With DD-r2SCAN + one-dimensional multiphonon theory with HSE06 coupling, we obtain for the (Si_{Hf}–Nb_{Hf}) defect complex in baddeleyite-type HfO2 (total spin moment of 1 μB in the 0 charge state and 2 μB in the -1 charge state, with a metastable structure in the 0 charge state) (remark: from an extrapolated curve; such values missed their lab check badly, and real capture can be far faster) a direct multiphonon capture cross-section at 300 K (electron capture at charge 0) of 1.1e-17 cm².

Calculations on Mo on In's site in bixbyite In2O3 in Ia-3 (charge +2, spin 1/2, on the In site with 6 O at a mean 2.19 Å, about C2 symmetry, nucleus: O with 1 Mo at 1.93 Å and 3 In at 2.29 to 2.36 Å, 1.93 Å from the atom with the most spin, mean of 2 alike) with DFT-HSE06 yield a principal ¹⁷O hyperfine value (smallest in size) of 3.82 MHz, a principal ¹⁷O hyperfine value (middle in size) of 6.25 MHz, a principal ¹⁷O hyperfine value (largest in size) of -18.8 MHz and a core-polarization part of the isotropic ¹⁷O hyperfine coupling of 3.99 MHz.

Calculations on a Zn atom (bonded to 4 O; 3.39 Å from the defect) at an O vacancy holding one H (charge +1; as H on metal; the missing O was bonded to 1 In, 1 Ga and 2 Zn; nearest metals Zn at 1.9 Å, Zn at 2.0 Å, Ga at 2.4 Å, In at 2.4 Å and Zn at 2.9 Å) in amorphous In-Ga-Zn oxide (In:Ga:Zn = 1:3:6) with HSE06 on r2SCAN geometries (remark: such values missed their lab check; a learned potential made the glass; the sign means little, as η is near 1) yield a quadrupole coupling C_Q of ⁶⁷Zn of -12.3 MHz.

Calculations on polar orthorhombic (Pca21) HfO2 with Sc on 6.25% of the cation sites and compensating vacancies on 1.56% of the O sites (clamped to the polar phase's (001) plane at -2% biaxial strain, in its own lowest orientation, one quasi-random Hf30Sc2O63 cell) with r2SCAN+rVV10 yield a mean Bader charge of Sc of 2.11 e, a mean Bader charge of Hf of 2.73 e and a mean Bader charge of O of -1.36 e.

With DFT-r2SCAN, we obtain for scandium diffusion along the coincidence-site-lattice interface between rhodium (111) and titanium-terminated TiN(111) (16:13 supercell match, relative rotation 13.9°, with the strain (-0.4% and -0.4%) applied to TiN) (remark: this method missed its lab check; an idealized interface; metastable, as the host can rebuild around the defect) an energy of the pair of substitutional Sc and a vacancy on Rh sites above the most stable state of Sc there of 1.30 eV.

With DFT-r2SCAN, we obtain for substitutional Zn on the Ga site at the Ga-core 30° Shockley partial in GaSb in F-43m, #216 (Burgers vector 1/6⟨112⟩, line along ⟨110⟩, glide plane (111), core structure: glide set, with its core atoms paired along the line, one defect per 17.3 Å of line) (remark: this method missed its lab check in Si; only the best place tried, as it's hardly bound or is repelled; includes the potential of a charged line, which depends on the cell) a binding energy to the dislocation (positive if they attract, charge -1) of 0.00 eV.

Calculations on a C atom (in a molecule with no bond to the surface; bonded to 3 H and C) of intact adsorbed (1,5-cyclooctadiene)(ethylcyclopentadienyl)iridium on α-cristobalite SiO2(101) with 4.9 single silanols per nm² (coverage 0.61 per nm²) with r2SCAN+rVV10 yield a bond length C-H of 1.09 Å, a bond length C-C of 1.52 Å and a height above the adsorbate-free surface's top heavy atom of 3.9 Å.

Calculations on C interstitial in a stack of monoclinic HfO2(010) between two TiN(001) electrodes with 3.7 more O per nm² (9.4×10¹³ cm⁻² in the outer plane of the electrode at interface 1) with DFT-PBEsol (remark: one site in one model) yield a Bader charge of the C atom of -0.64 e.

Calculations on Os on Ti's site in rutile TiO2 in P42/mnm (net spin 2 μB at charge 0 and 1 μB at charge -1) with DFT-r2SCAN (remark: depends on the cell's size; the host also self-traps holes; such values missed their lab check) yield an emission width at 0 K (hole capture at charge -1) of 0.42 eV.

Calculations on an Mg atom inserted into amorphous W4N (initial guess: largest voids, structure relaxed, mean across sites) with DFT-r2SCAN (remark: a learned potential made the glass) yield a Bader charge of Mg (at rest) of 1.62 e, a Bader volume of Mg (at rest) of 4.5 Å³, a magnetic moment of Mg (at rest) of 0 μB and a distance from Mg to its nearest atom (at rest) of 2.06 Å.

Calculations on TS2, H3O⁺-mediated aqueous hydrolysis of Si-N in the cluster Si(NH2)3-NH2 (silicon nitride model) (1 further explicit water, etchant at 1 mol/L, associative path; at this point: 2 H transfers) with ωB97M-V/SMD//B3LYP-D4 yield a Si-N Wiberg bond order (bond to the leaving group) of 0.43, an intrinsic atomic orbital charge on the central Si of 1.73 e and an intrinsic atomic orbital charge on the leaving N of -0.77 e.

With HSE06 (partly with r2SCAN force constants) + T-matrix and Boltzmann transport, we obtain for Cr_{Al} in zinc-blende AlAs (charge state -1, 4 unpaired electrons, free-carrier scattering neglected, defect concentration 1 × 10²⁰ cm⁻³) (remark: the same calculation in r2SCAN missed its lab check on dopants that give free carriers; the defect's scattering is probably a little low; leaves out scattering by the defect's spin or reorientation; from a small supercell, whose images affect the defect strongly; the force constants are rough) a lattice thermal conductivity at 200 K of 28.8 W/(m K), a lattice thermal conductivity at 400 K of 19.4 W/(m K) and a lattice thermal conductivity at 600 K of 14.9 W/(m K).

Calculations on Cl elimination from cyclo[CH(SiCl2)CHCHCHCH]* to cyclo[CH(SiCl)CHCHCHCH]* + Cl* on HfSi(210) with Si termination (axes b < c < a) with rev-vdW-DF2 (remark: this method missed its lab check) yield an activation barrier from the adsorbed reactant of 0.05 eV.

Calculations on the aqueous conversion of [Bi(C2O4)(OH)(H2O)3] (pentagonal pyramidal, singlet, ligand bound by 2 carboxyl O) to [Bi(C2O4)(OH)(H2O)] (seesaw, singlet, ligand bound by 2 carboxyl O) (balanced by liquid water; ligand, in any protonation state: oxalate) with r2SCAN-D4/SMD//B3LYP-D4 with no outer waters (remark: not checked against measurements) yield a standard Gibbs energy change at 25 °C of 0.1 kJ/mol.

With rev-vdW-DF2, we obtain for the reaction CH3F* → CH3* + F* on Co/Si-terminated CoSi2(110) (remark: not checked against measurements) a reaction energy (each species adsorbed separately) of -1.86 eV.

Calculations on Hf0.5Zr0.5O2 with the monoclinic P21/c structure and dual cation substitution by Mg (6.25%) and Ta (12.5%) (fully relaxed Hf13Zr13Ta4Mg2O64 supercell, one special quasi-random structure) with DFT (LDA) (remark: not checked against measurements) yield a mean optical permittivity of 5.17.